Computed values

| crystal | symmetry | functional | remark | ratio of bulk modulus to shear modulus | longitudinal speed of sound [km/s] | transverse elastic wave velocity v<sub>t</sub> [km/s] | mean acoustic wave velocity [km/s] | Debye characteristic temperature [K] | amorphous limit of the lattice thermal conductivity [W m⁻¹ K⁻¹] |
|---|---|---|---|---|---|---|---|---|---|
| Bi6TaO12 | R-3 | DFT-r2SCAN | metallic, and in good metals electrons carry most of the heat | 2.49 | 3.56 | 1.82 | 2.04 | 244 | 0.65 |
| weberite lead antimonate | Ima2 | DFT-r2SCAN | - | 1.74 | 5.23 | 2.98 | 3.32 | 409 | 1.1 |
| Mg3Rh2Pt | P-3m1 | DFT-r2SCAN | metallic, and in good metals electrons carry most of the heat | 1.94 | 5.04 | 2.78 | 3.10 | 375 | 0.97 |
| Y<sub>3</sub>MnGaS<sub>7</sub> | P6<sub>3</sub> | DFT-r2SCAN | - | 1.64 | 5.25 | 3.04 | 3.38 | 365 | 0.83 |
| CrAmO<sub>6</sub> | C2 | r2SCAN+rVV10 | - | 1.53 | 3.32 | 1.96 | 2.17 | 271 | 0.71 |
| SrMn(SeO<sub>4</sub>)<sub>2</sub> | R-3 | r2SCAN+U | - | 2.02 | 4.63 | 2.53 | 2.82 | 354 | 0.96 |
| Y2AgBiO6 | R3 | DFT-r2SCAN | - | 2.54 | 4.79 | 2.44 | 2.73 | 331 | 0.89 |
| Sm<sub>2</sub>OSeF<sub>2</sub> | P6<sub>3</sub>/m | DFT-r2SCAN | - | 1.84 | 4.80 | 2.70 | 3.00 | 347 | 0.86 |